Simulation summary

| crystal | space group | case | theory | remark | result |
|---|---|---|---|---|---|
| monoclinic hafnium oxide | - | nitrogen–nitrogen defect pair (N(O)–N(O)), on the O site with 3 Hf neighbours at a mean 2.08 Å and the O site with 3 Hf neighbours at a mean 2.08 Å, net spin 1 μB at charge +3 and 2 μB at charge +2, in a metastable form at charge +3 | DFT (r2SCAN) | it has rearranged away from the named sites; the spin is unsure; such values missed their lab check | emission width at 0 K (electron capture at charge +3) 0.56 eV |
| diamond cubic silicon | - | gold–bismuth defect pair (Au(Si)–Bi(Si)), net spin 3 μB at charge +1 and 2 μB at charge 0, in a metastable form at charge 0 | HISS | the spin is unsure; such values missed their lab check | emission width at 0 K (electron capture at charge +1) 0.11 eV; emission width at 0 K (hole capture at charge 0) 0.11 eV |
| HfSiO4 | I41/amd | Cu on Hf's site, net spin 4 μB at charge +1 and 3 μB at charge 0 | HISS | the same atoms are lower as another defect; the spin is unsure; a lower electronic state was found; such values missed their lab check | emission width at 0 K (electron capture at charge +1) 0.56 eV |
| α-gallium nitride | - | magnesium–vacancy defect pair (Mg(Ga)–V(Ga)), net spin 3 μB at charge -1 and 2 μB at charge -2 | HISS | the spin is unsure; the pair isn't bound at some charges; such values missed their lab check | emission width at 0 K (electron capture at charge -1) 0.44 eV; emission width at 0 K (hole capture at charge -2) 0.41 eV |
| α-alumina | R-3c, rhombohedral | aluminum-site tantalum (Ta(Al)), net spin 1 μB at charge +1 and 2 μB at charge 0 | HISS | such values missed their lab check | emission width at 0 K (electron capture at charge +1) 0.75 eV; emission width at 0 K (hole capture at charge 0) 0.72 eV |
| tetragonal rutile O$_{2}$Sn | - | rhenium-for-tin substitution, total magnetic moment 0 μB for q = +3 and 1 μB for q = +2 | HISS | such values missed their lab check | emission width at 0 K (electron capture at charge +3) 0.52 eV |
| zincblende gallium phosphide | - | phosphorus-on-gallium antisite (P(Ga)), net spin 0 μB at charge +2 and 1 μB at charge +1 | hybrid DFT (HSE06) | such values missed their lab check | emission width at 0 K (electron capture at charge +2) 0.14 eV; emission width at 0 K (hole capture at charge +1) 0.25 eV |
| zincblende indium phosphide | - | indium-site tantalum (Ta(In)), net spin 0 μB at charge +2 and 1 μB at charge +1 | DD-r2SCAN | such values missed their lab check | emission width at 0 K (hole capture at charge +1) 0.14 eV |
| c-BN | - | Zn on B's site, net spin 1 μB at charge 0 and 0 μB at charge -1 | HISS | such values missed their lab check | emission width at 0 K (electron capture at charge 0) 0.59 eV |
| wurtzite aluminum nitride | - | gallium–vacancy defect pair (Ga(Al)–V(N)), net spin 0 μB at charge +3 and 1 μB at charge +2 | hybrid DFT (HSE06) | such values missed their lab check | emission width at 0 K (electron capture at charge +3) 0.54 eV |
| 4H-silicon carbide | - | chlorine–fluorine defect pair (Cl(C)–F(i)), on the hexagonal site of C, net spin 1 μB at charge +1 and 0 μB at charge 0 | DD-r2SCAN | such values missed their lab check | emission width at 0 K (electron capture at charge +1) 0.31 eV; emission width at 0 K (hole capture at charge 0) 0.47 eV |
| β-silicon nitride | - | tantalum interstitial (Ta(i)), net spin 3 μB at charge +2 and 2 μB at charge +1 | DFT (r2SCAN) | such values missed their lab check | emission width at 0 K (electron capture at charge +2) 0.51 eV; emission width at 0 K (hole capture at charge +1) 0.55 eV |
| A-lanthanum oxide | - | oxygen-site fluorine (F(O)), on the O site with 6 La neighbours at a mean 2.73 Å, net spin 0 μB at charge +1 and 1 μB at charge 0 | DD-r2SCAN | the host also self-traps holes; such values missed their lab check | emission width at 0 K (hole capture at charge 0) 0.49 eV |
| anatase (titanium dioxide) | - | oxygen-site nitrogen (N(O)), net spin 2 μB at charge +3 and 1 μB at charge +2, in a metastable form at charge +2 | DD-r2SCAN | one charge is never the lowest (negative U); one vibration describes it poorly; the host also self-traps holes; such values missed their lab check | emission width at 0 K (hole capture at charge +2) 0.53 eV |
| tetragonal germanium dioxide | - | germanium-site mercury (Hg(Ge)), net spin 1 μB at charge -1 and 0 μB at charge -2 | HISS | such values missed their lab check | emission width at 0 K (electron capture at charge -1) 0.69 eV; emission width at 0 K (hole capture at charge -2) 0.62 eV |
| zincblende gallium arsenide | - | tin–vacancy defect pair (Sn(Ga)–V(As)), net spin 0 μB at charge 0 and 1 μB at charge -1 | HISS | the same atoms are lower as another defect; such values missed their lab check | emission width at 0 K (hole capture at charge -1) 0.13 eV |